Calculated properties

* CH<sub>3</sub>CH<sub>2</sub>CH<sub>2</sub>CH<sub>3</sub>* → CH<sub>3</sub>CH<sub>2</sub>CH<sub>2</sub>CH<sub>2</sub>* + H* on the Al-terminated Al<sub>3</sub>Ti(110) surface: optB88-vdW//rev-vdW-DF2 (remark: not checked against measurements) ΔE<sub>r</sub> (each adsorbed species calculated separately) 0.54 eV
* clean (0001) facet of Ru, reaction [C6H17N2Si]* + HfI4 → I* + [C6H17N2Si]HfI3* at a full inhibitor layer of bis(dimethylamino)dimethylsilane (bound by SiMe2(NMe2)2 → SiC6H17N2* + ½ H2; 1.9 per nm²), surface cell area 1.57 nm²: r2SCAN+rVV10 (remark: not checked against measurements) reaction energy before product desorption, relative to the separated reactants -1.32 eV
* reaction MoCp2* → Mo(cyclo[CCHCHCHCH])(Cp)* + H* on Mo(110): r2SCAN+rVV10//rev-vdW-DF2 (remark: this method puts whole depositions too far uphill) ΔE<sub>r</sub> (each adsorbed species calculated separately) -0.66 eV
* the reaction TiCpCl3* + H* → TiCl3* + CpH* on Si-terminated C54-TiSi2(111): r2SCAN+rVV10//rev-vdW-DF2 (remark: this method puts whole depositions too far uphill) ΔE<sub>r</sub> (each adsorbed species calculated separately) 0.41 eV